DFT results

ScAsS (Pnma) was studied in r²SCAN, where its m_e* (DOS) equals 0.35 m_e, its conduction band effective density of states N_c at 300 K equals 5.2e+18 cm⁻³, its energy separation to the next conduction band equals 0.83 eV, its hole effective mass equals 0.45 m_e, its m_dh* equals 0.90 m_e and its valence band effective density of states N_v at 300 K equals 2.1e+19 cm⁻³.

Within r²SCAN, YAg3Se3 (P-31m) is found to have a m_e* (DOS) of 0.16 m_e, a conduction band effective density of states N_c at 300 K of 1.6e+18 cm⁻³, an energy separation to the next conduction band of 1.44 eV, a hole effective mass of 0.73 m_e, a m_dh* of 2.2 m_e and a valence band effective density of states N_v at 300 K of 8.3e+19 cm⁻³.